Task: estimate the r2SCAN result for NaCo3Se6 [P-31m, no. 162].
Answer: calculated energy band gap 0.00 eV